| crystal | system | method | remark | result |
|---|---|---|---|---|
| Ti(CH3CH(CH3)O)4(NH3) adsorbed on N/Ti-terminated TiN(100) | - | RPBE//rev-vdW-DF2 | the same calculation in rev-vdW-DF2 missed its lab check | formation energy with Ti(s), CH<sub>4</sub>(g), H<sub>2</sub>O(g), NH<sub>3</sub>(g) and H<sub>2</sub>(g) as reference species 6.64 eV |
| pristine copper (111) surface | one impact of a neutral 50 eV Ar atom, incident along the normal, on a line that passes 0.71 Å from Cu at the top and 1.90 Å from Cu at the top, slab at 0 K | r2SCAN molecular dynamics | not checked against measurements; one trajectory, not a mean | kinetic energy of the scattered Ar 4.93 eV; energy ratio E<sub>1</sub>/E<sub>0</sub> of the scattered Ar projectile 9.9 %; exit angle of the scattered Ar from the surface normal 23 °; scattering angle of reflected Ar relative to the incident direction 157 ° |
| bare RuAl(110) | C atom (in C4H9S; bonded to 3 H and C) of reacted BuSH (split into C4H9S (on Ru) and H (on Ru)), coverage 1.00 per nm² | RPBE ΔSCF on r2SCAN+rVV10 geometries | its lab check passed, but had no case like this; other products may be lower | C 1s core-level binding energy relative to E<sub>F</sub> (calibrated against one experimental peak) 284.67 eV |
| an isolated pair of neutral Rh and Lu atoms | lowest electronic state found, relative to the separate atoms | scalar-relativistic Hartree-Fock | not checked against measurements | interatomic potential at 0.35 Å 10628.0 eV; interatomic potential at 0.4 Å 7255.7 eV; interatomic potential at 0.45 Å 5056.1 eV; interatomic potential at 0.5 Å 3537.8 eV; interatomic potential at 0.6 Å 1862.0 eV; interatomic potential at 0.7 Å 1053.3 eV |
| In2O3 (Ia-3) with Ta on 6.25% of the In sites (1.9×10²¹ cm⁻³) | periodic array of neutral dopants, site beside 6 O, at the undoped r2SCAN lattice, site symmetry 2, no spin-orbit coupling | HSE06 on r2SCAN geometries | not checked against measurements; another form is close in energy, and other methods may prefer it | mean energy of the lowest Ta d level in the conduction band (above the valence band edge) 5.34 eV; bottom of the lowest Ta d level in the conduction band (above the valence band edge) 5.33 eV; top of the lowest Ta d level in the conduction band (above the valence band edge) 5.36 eV; filling of the lowest Ta d level in the conduction band 0.0 %; share on Ta of the lowest Ta d level in the conduction band 51 % |
| Pca2_1 HfO<sub>2</sub>:Ca with 3.12% Ca on the cation sublattice and 1.56% compensating plus 1.56% uncompensated V_O on the O sublattice | stress-free, one Hf<sub>31</sub>CaO<sub>62</sub> SQS, homogeneous ferroelectric reversal along the tetragonal-mediated path | DFT-LDA | the same calculation in r2SCAN+rVV10 missed its lab check; real films switch at far lower fields | intrinsic coercive field for forward switching, from the steepest slope of the energy path 14.2 MV/cm; intrinsic coercive field from the maximum slope of the switching path, backward 12.7 MV/cm |
| octafluorocyclobutane adsorbed on Mo(110), with half a layer of O in threefold hollows (2×1) | molecular adsorption, coverage 0.89 nm⁻² | r2SCAN+rVV10 | - | distortion energy of the surface on adsorption 0.00 eV; distortion energy of the adsorbate, E<sub>dist</sub>,ads 0.01 eV; interaction energy of the strained adsorbate and surface in the distortion/interaction analysis -0.50 eV; E<sub>c</sub>^nl contribution to E<sub>ads</sub> -0.36 eV |
| the gas-phase ion-pair formation e⁻ + SnMe3Et → SnMe3⁻ + C2H5⁺ + e⁻ | - | PBE0-D3(BJ)//ωB97X-D3(BJ) | not checked against measurements | thermodynamic threshold energy at 0 K 9.37 eV |
| (111) surface of silicon with one H atop every top-layer Si atom | etch step (*Si)3SiH + HF(g) + H2O(g) → (*Si)2SiHF + *SiH + H2O(g) (HF breaking the Si-Si back bond, with H2O as the proton's relay), 1.15 nm² surface cell | transition-state theory on HSE06-D3(BJ)//r2SCAN+rVV10 | r2SCAN+rVV10 missed its lab check on barriers | log10 of the rate constant (s⁻¹) from the adsorbed state at 25 °C -25.5; log10 of the rate constant (s⁻¹) from the adsorbed state at 250 °C -10.0; log10 of the rate constant (s⁻¹) from the adsorbed state at 600 °C -1.7 |
| conversion of [Sn(H<sub>2</sub>O)<sub>5</sub>]²⁺ to dissolved [Sn(C<sub>2</sub>O<sub>4</sub>)(H<sub>2</sub>O)<sub>2</sub>] in water with uptake of one C<sub>2</sub>O<sub>4</sub>²⁻ and loss of 3 H<sub>2</sub>O | ligand, in any protonation state: oxalate | ωB97M-V/SMD//B3LYP-D4 with 12 explicit outer waters plus a DLPNO-CCSD(T) correction found without them | the same calculation in ωB97M-V/SMD missed its lab check; the method's mean absolute error on like measurements is 2.3 log units | log₁₀ K<sub>bind</sub> (25 °C) 9.7 |
| surface reaction SiCl<sub>3</sub>N(CH<sub>3</sub>)<sub>2</sub>(ads) → SiCl<sub>2</sub>N(CH<sub>3</sub>)<sub>2</sub>(ads) + Cl(ads) on C49-TiSi<sub>2</sub>(021) with Si termination (lattice parameters a < c < b) | - | harmonic transition-state theory on optB88-vdW//rev-vdW-DF2 | the same calculation in rev-vdW-DF2 missed its lab check on barriers | log10 of the forward rate coefficient in s⁻¹ at 200 °C 3.5; log10 of the forward rate coefficient in s⁻¹ at 300 °C 4.9; log10 of the forward rate coefficient in s⁻¹ at 400 °C 5.9; lg(k<sub>rev</sub>/s⁻¹) at 300 °C, site-normalised, unit coverages -1.9; common logarithm of the reaction probability per molecule striking the surface from the gas at 300 °C -6.2 |
| free pair of neutral chromium and cobalt atoms | for the lowest-energy unrestricted determinant found | scalar-relativistic r2SCAN | spin-contaminated, so the true ground state's may differ | N<sub>α</sub> − N<sub>β</sub> at R = 0.2 Å 1; N<sub>α</sub> − N<sub>β</sub> at R = 0.25 Å 1; N<sub>α</sub> − N<sub>β</sub> at R = 0.3 Å 1; N<sub>α</sub> − N<sub>β</sub> at R = 1.6 Å 3; N<sub>α</sub> − N<sub>β</sub> at R = 1.8 Å 3; N<sub>α</sub> − N<sub>β</sub> at R = 2 Å 3 |